DFT results

When hexagonal Si2W (+1% uniaxial strain along [1-100]) is calculated with r2SCAN meta-GGA, the strain energy per atom is 1.650 meV/atom and the tension-positive uniaxial stress is 3.907 GPa.
We ran DFT (PBEsol) on MgS6V2 in C2/m, monoclinic (+3% biaxial strain in the (001) plane, other dimensions held) and found that its strain energy per atom is 8.587 meV/atom and its mean in-plane stress (negative in compression) is 1.898 GPa.
We ran rVV10 on W3MoS5Se3 in P3m1 (+1.6% uniaxial strain along [11-20]) and found that its strain energy per atom is 2.820 meV/atom and its tension-positive uniaxial stress is 2.829 GPa.
When cubic Ca2Sn in Fm-3m (+2% uniaxial strain along [001]) is calculated with DFT (PBEsol), the strain energy per atom is 2.512 meV/atom and the tension-positive uniaxial stress is 1.194 GPa.
When Al2Se4Zn in I-42m, tetragonal (+1% biaxial strain in the (110) plane) is calculated with PET-MAD-S 1.6+D3(BJ) (machine-learned potential), the strain energy per atom is 1.710 meV/atom and the mean in-plane stress (negative in compression) is 1.115 GPa.
We ran DFT (PBEsol) on NaGaO2 in R-3m (+3% biaxial strain in the (0001) plane, other dimensions held) and found that its strain energy per atom is 19.55 meV/atom and its mean in-plane stress (negative in compression) is 9.806 GPa.
We ran SevenNet-0 (machine-learned potential) on BaBrSe in Immm, orthorhombic (-4.5% uniaxial strain along [010]) and found that its strain energy per atom is 4.796 meV/atom and its tension-positive uniaxial stress is -0.944 GPa.
We ran PET-OMAD-S (machine-learned potential) on Ge3Se4O2 in P1 (+2.4% biaxial strain in the (010) plane) and found that its strain energy per atom is 5.004 meV/atom and its mean in-plane stress (negative in compression) is 1.455 GPa.
When ThCdNAs in R-3m (-1.5% uniaxial strain along [11-20]) is calculated with r²SCAN+rVV10, the strain energy per atom is 1.873 meV/atom and the tension-positive uniaxial stress is -1.939 GPa.
We ran rMS-RPBEl on Re4S4SeTe3 in R3m, rhombohedral (+0.5% biaxial strain in the (0001) plane) and found that its strain energy per atom is 0.505 meV/atom and its mean in-plane stress (negative in compression) is 0.822 GPa.
When scheelite-type BaMoO4 in I41/a (-0.75% biaxial strain in the (001) plane) is calculated with PET-OMat-S (machine-learned potential), the strain energy per atom is 0.583 meV/atom and the mean in-plane stress (negative in compression) is -0.724 GPa.
When Rb4ClBr3 in Pm-3m (+2.4% uniaxial strain along [110]) is calculated with DFT (PBEsol), the strain energy per atom is 0.959 meV/atom and the tension-positive uniaxial stress is 0.333 GPa.
When Ti3Cu4 in I4/mmm (-2% biaxial strain in the (001) plane) is calculated with PET-OMat-S (machine-learned potential), the strain energy per atom is 6.751 meV/atom and the mean in-plane stress (negative in compression) is -3.797 GPa.
When MgS in P4_2/mnm, tetragonal (+2% biaxial strain in the (110) plane, other dimensions held) is calculated with DFT (PBEsol), the strain energy per atom is 7.417 meV/atom and the mean in-plane stress (negative in compression) is 2.439 GPa.
When As4BGa2In in R3m, rhombohedral (-2.4% biaxial strain in the (0001) plane, other dimensions held) is calculated with PET-MAD-S 1.6 (machine-learned potential), the strain energy per atom is 13.18 meV/atom and the mean in-plane stress (negative in compression) is -4.269 GPa.
When CNH6F in R3m, rhombohedral (+1% biaxial strain in the (0001) plane) is calculated with r²SCAN+D3(BJ), the strain energy per atom is 0.235 meV/atom and the mean in-plane stress (negative in compression) is 0.477 GPa.